1. RuO4 on amorphous Si3N4 (4.3 NH2 and 4.3 NH per nm²), coverage 0.86 per nm², intact: r²SCAN+rVV10 (remark: a lower magnetic state wasn't used; one small patch, and a learned potential made the glass; the surface is metastable, as it has a lower form; a bond of the surface opens) E_def,surf 4.03 eV, E_def(adsorbate) 3.30 eV, ΔE_int of the deformed adsorbate and slab -8.56 eV, non-local van der Waals contribution to the adsorption energy -0.35 eV, zero-point energy change upon adsorption (ΔZPE) 0.02 eV, ω_max of the adsorbate (harmonic) 954 cm-1
2. Si2Cl6 adsorbed on the clean RuAl(110) surface, coverage 1.00 per nm², intact: r²SCAN+rVV10 (remark: at best metastable, as a reacted form is lower in r2SCAN+rVV10) E_def,surf 0.16 eV, E_def(adsorbate) 0.17 eV, ΔE_int of the deformed adsorbate and slab -1.83 eV, non-local van der Waals contribution to the adsorption energy -0.75 eV
3. AlMe3 adsorbed on TiN(111), with a full layer of O in the places of the next N, and H on one O in three, coverage 1.08 per nm², intact: r²SCAN+rVV10 (remark: an idealized termination) E_def,surf 0.27 eV, E_def(adsorbate) 0.73 eV, ΔE_int of the deformed adsorbate and slab -2.70 eV, non-local van der Waals contribution to the adsorption energy -0.43 eV
4. BuSH adsorbed on Si(100)-(2×1), with one OH and one H on each dimer, and every OH on the same side of the row, coverage 0.85 per nm², intact: r²SCAN+rVV10 E_def,surf 0.10 eV, E_def(adsorbate) 0.04 eV, ΔE_int of the deformed adsorbate and slab -0.80 eV, non-local van der Waals contribution to the adsorption energy -0.31 eV
5. TiBr4 on clean CoSi2(111) with a Si-Co-Si trilayer termination, coverage 0.91 per nm², intact: r²SCAN+rVV10 (remark: partly dissociated, with a bond stretched by over 18%; at best metastable, as a reacted form is lower in r2SCAN+rVV10) E_def,surf 0.48 eV, E_def(adsorbate) 3.19 eV, ΔE_int of the deformed adsorbate and slab -5.11 eV, non-local van der Waals contribution to the adsorption energy -0.70 eV, zero-point energy change upon adsorption (ΔZPE) -0.01 eV, ω_max of the adsorbate (harmonic) 369 cm-1
6. atomic H adsorbed on hydroxylated monoclinic HfO2(-111), with 2.3 terminal OH, 2.3 bridging OH and 2.3 H2O per nm², coverage 0.76 per nm²: r²SCAN+rVV10 E_def,surf 0.88 eV, ΔE_int of the deformed adsorbate and slab -1.48 eV, non-local van der Waals contribution to the adsorption energy -0.07 eV, zero-point energy change upon adsorption (ΔZPE) 0.28 eV, ω_max of the adsorbate (harmonic) 3167 cm-1
7. Sn(NEtMe)4 adsorbed on bare Cu(111), coverage 0.67 per nm², intact: r²SCAN+rVV10 (remark: partly dissociated, with a bond stretched by over 18%; at best metastable, as a reacted form is lower in r2SCAN+rVV10) E_def,surf 0.31 eV, E_def(adsorbate) 3.02 eV, ΔE_int of the deformed adsorbate and slab -5.56 eV, non-local van der Waals contribution to the adsorption energy -1.35 eV
8. MgCp2 adsorbed on amorphous SiO2 with 4.1 Si-CH3 per nm², coverage 0.69 per nm², intact: r²SCAN+rVV10 (remark: one small patch, and a learned potential made the glass) E_def,surf 0.04 eV, E_def(adsorbate) 0.03 eV, ΔE_int of the deformed adsorbate and slab -0.57 eV, non-local van der Waals contribution to the adsorption energy -0.44 eV
9. N2H4 adsorbed on Si0.5Ge0.5(100) with OH on the Si and H on the Ge of each dimer, on alternate sides of the row, coverage 0.82 per nm², intact: r²SCAN+rVV10 (remark: one random arrangement of the alloy) E_def,surf 0.13 eV, E_def(adsorbate) 0.01 eV, ΔE_int of the deformed adsorbate and slab -0.95 eV, non-local van der Waals contribution to the adsorption energy -0.16 eV, zero-point energy change upon adsorption (ΔZPE) 0.06 eV, ω_max of the adsorbate (harmonic) 3547 cm-1
10. acetylacetone (enol) adsorbed on Ir(111), with a quarter layer of O in fcc hollows (2×2), coverage 0.98 per nm², intact: r²SCAN+rVV10 (remark: a bond of the surface opens) E_def,surf 2.12 eV, E_def(adsorbate) 4.10 eV, ΔE_int of the deformed adsorbate and slab -7.90 eV, non-local van der Waals contribution to the adsorption energy -0.71 eV
11. TiCl4 adsorbed on hydroxylated tetragonal SrTiO3(001), SrO-ended, with 3.3 OH that bridge two Sr and 3.3 lattice OH per nm², coverage 0.83 per nm², intact: r²SCAN+rVV10 (remark: the real surface's reconstruction is left out; the surface is metastable, as it has a lower form; a bond of the surface opens) E_def,surf 3.50 eV, E_def(adsorbate) 3.13 eV, ΔE_int of the deformed adsorbate and slab -10.34 eV, non-local van der Waals contribution to the adsorption energy -0.53 eV, zero-point energy change upon adsorption (ΔZPE) 0.03 eV, ω_max of the adsorbate (harmonic) 637 cm-1
12. CH2 adsorbed on the hydroxylated (0001) surface of α-Al2O3, with 15.3 bridging OH groups per nm², coverage 0.73 per nm², intact: r²SCAN+rVV10 (remark: at best metastable, as a reacted form is lower in r2SCAN+rVV10) E_def,surf 0.58 eV, E_def(adsorbate) 0.33 eV, ΔE_int of the deformed adsorbate and slab -2.26 eV, non-local van der Waals contribution to the adsorption energy -0.15 eV, zero-point energy change upon adsorption (ΔZPE) 0.23 eV, ω_max of the adsorbate (harmonic) 3040 cm-1